1. hydroxylated MgO(111), with 13.1 bridging OH per nm², B atom (bonded to 3 Cl, and to O of the surface) of intact adsorbed BCl3, coverage 1.09 per nm²: PBEsol ΔSCF on r2SCAN+rVV10 geometries (remark: its lab check passed, but had no case like this; a bond of the surface opens) B 1s binding energy (referenced to the vacuum level of the adsorbate-free surface, calibrated to one measured line) 195.43 eV